First-principles data

We ran harmonic transition-state theory on r2SCAN+rVV10//rev-vdW-DF2 on the reaction CC(O)CHC(O)O* → OC(O)CHCO* + C* on Rh(100) (remark: the same calculation in rev-vdW-DF2 missed its lab check on barriers) and found that its log10(k_f/s⁻¹) at 200 °C is 4.3, its log10(k_f/s⁻¹) at 300 °C is 5.9, its log10(k_f/s⁻¹) at 400 °C is 7.1 and its log10 of the reverse rate constant in s⁻¹ at 300 °C, per site at unit coverages is -5.0. We ran harmonic transition-state theory on RPBE//rev-vdW-DF2 on cyclo[CH2CH2CH2CHCH2CH2CHCH]* → cod* + H* on Ir(100) (cod: 1,5-cyclooctadiene) and found that its log10(k_f/s⁻¹) at 200 °C is 8.8, its log10(k_f/s⁻¹) at 300 °C is 9.6, its log10(k_f/s⁻¹) at 400 °C is 10.2 and its log10 of the reverse rate constant in s⁻¹ at 300 °C, per site at unit coverages is 4.4. When the cleavage of adsorbed N2H4 into 2 surface-bound NH2 fragments on the (110) surface of molybdenum already carrying 2.3 acetylacetonate groups per square nanometer (1.75 nm² cell, acac: acetylacetonate) is calculated with harmonic transition-state theory on RPBE//rev-vdW-DF2 (remark: the layer has a lower arrangement that the search missed), the log10(k_f/s⁻¹) at 200 °C is 9.8, the log10(k_f/s⁻¹) at 300 °C is 10.5 and the log10(k_f/s⁻¹) at 400 °C is 11.0. When the reaction Ru(PhEt)(chd)* → Ru(cyclo[C(CHCH3)CHCHCHCHCH])(chd)* + H* on Ru(10-11) (PhEt: ethylbenzene, chd: 1,3-cyclohexadiene) is calculated with harmonic transition-state theory on optB88-vdW//rev-vdW-DF2 (remark: the same calculation in rev-vdW-DF2 missed its lab check on barriers; an adsorbed state has a lower form, perhaps behind a barrier), the log10(k_f/s⁻¹) at 200 °C is 8.4, the log10(k_f/s⁻¹) at 300 °C is 9.2 and the log10(k_f/s⁻¹) at 400 °C is 9.8.